Computed values

monoclinic Th₂NAsO (P2/m, #10) / r²SCAN / direction-averaged hole mass m_h (harmonic mean) 0.765 m0
cubic IrWO₆ (Fm3̄m, #225), Mo atom occupying a W lattice site, substitution level 1/4 / r²SCAN (remark: doubtful: the cells may be in different spin or electronic states, so their differences needn't come from the stated change) / DOS near E_F (about ±0.4 eV) 0.405 states/eV per atom
LaPdAg2In4 (R-3m), neutral Ag-on-Pd antisite, 32-atom cell / r²SCAN / mean radial shift ⟨Δr⟩ of the defect's first neighbours (negative if inward) 0.103 Å / maximum atomic displacement in the host lattice 0.278 Å
cubic NaH (Fm3̄m, #225) / mBJ / calculated width of the largest electronic gap close to E_F 6.739 eV / calculated electronic gap between occupied and empty levels 6.739 eV
Rh7Sn (Fm-3m) / LDA / DOS near E_F (about ±0.4 eV) 1.129 states/eV per atom
RhFe₅, film with its surfaces parallel to the (100) planes, with a thickness of about 13 Å / GGA-PBEsol / a-axis lattice constant 2.848 Å / b-axis length 5.722 Å / mean nearest-neighbour distance 2.434 Å / thickness between the outermost atoms 11.44 Å
Y3Zn4Ga4 (C2/m), neutral Zn vacancy, 33-atom cell, from the pure elements / r²SCAN / formation enthalpy 1.22 eV
tetragonal FeMoTi₂ (P4/mmm, #123) / EAM (force field) / lowest ω_opt(Γ) (< 0 if imaginary) 163.3 1/cm